amorphous HfO2 with 6.7 F per nm², surface Hf atom (bonded to 3 O and 2 F, and to F of the adsorbate; 3.4 Å below the adsorbate-free surface's top heavy atom) beside reacted NF3 (split into NO (with O from the slab, with no bond to the surface) and 3 × F (on Hf)), coverage 0.84 per nm² / r2SCAN ΔSCF on r2SCAN+rVV10 geometries (remark: its lab check passed, but had no case like this; one small patch, and a learned potential made the glass; the surface is metastable, as it has a lower form; its calibration, in a metal, may not carry over; other products may be lower; less sure for a transition metal in a compound) / Hf 4f7/2 binding energy (referenced to the vacuum level of the adsorbate-free surface, calibrated to one measured line): 23.04 eV